wurtzite AlN, $\mathrm{V_{Al}}$–$\mathrm{Ga_{Al}}$ center, charge -1, spin 1, about C1 symmetry, nucleus: N with 3 Al at 1.87 to 1.89 Å, with the most spin; hybrid DFT (HSE06); ¹⁴N isotropic hyperfine coupling constant: 14.9 MHz; dipolar hyperfine coupling T of ¹⁴N (A∥ = A$_{iso}$ + 2T): 18.4 MHz; ¹⁴N quadrupole coupling constant e²qQ/h: 5.40 MHz; quadrupole asymmetry parameter: 0.04; N↑ − N↓ in the atom's Voronoi cell: 0.812 electrons; s-orbital spin population in the atom's PAW sphere: 0.021 electrons
cubic BN, $\mathrm{H_{i}}$–$\mathrm{Be_{B}}$ center, charge -1, spin 1/2, about C3v symmetry, nucleus: N with 3 B at 1.52 Å and 1 Be at 1.64 Å, 3.13 Å from the atom with the most spin; DD-PBE0 on HSE06 geometries (remark: this charge is never the stable one); ¹⁴N isotropic hyperfine coupling constant: 8.74 MHz; dipolar hyperfine coupling T of ¹⁴N (A∥ = A$_{iso}$ + 2T): 0.62 MHz; ¹⁴N quadrupole coupling constant e²qQ/h: -2.09 MHz; N↑ − N↓ in the atom's Voronoi cell: 0.011 electrons